DFT results

## (101) α-cristobalite SiO2 bearing 4.9 CH3 groups bonded to Si per nm², etch step (*O)3Si(CH3) + HF(g) + H2O(g) → (*O)3SiF + CH4(g) + H2O(g) (HF replacing CH3, with H2O as the proton's relay), 1.63 nm² cell
r2SCAN+rVV10 results
remark: charges from the smooth valence density
atoms-in-molecules charge on the reacting silicon atom in the transition structure: 3.19 e
atoms-in-molecules charge on the reacting carbon atom in the transition structure: -0.68 e
atoms-in-molecules charge on the reacting fluorine atom in the transition structure: -0.86 e
atoms-in-molecules charge on the reacting oxygen atom in the transition structure: -1.26 e